DFT results

a pair of neutral Li and Te atoms in vacuum (lowest electronic state found, relative to the separated-atom limit) was studied in scalar-relativistic PBE0 (remark: not checked against measurements), where its two-body interaction energy at 1.4 Å separation equals 7.466 eV, its two-body interaction energy at 1.5 Å separation equals 4.650 eV, its two-body interaction energy at 1.6 Å separation equals 2.594 eV, its two-body interaction energy at 1.8 Å separation equals 0.045 eV and its two-body interaction energy at 2 Å separation equals -1.537 eV. The etch step (*O)3Si(SH) + HCl(g) → (*O)2SiCl(SH) + *OH (HCl breaking the Si-O back bond) on (101)-oriented α-cristobalite SiO2 with 4.9 single surface silanol groups per square nanometer (cell area 1.63 nm²) was studied in r2SCAN+rVV10, where its shift in the cell's outward dipole moment in the adsorbed-product state, referenced to the surface before the step equals -0.02 e Å.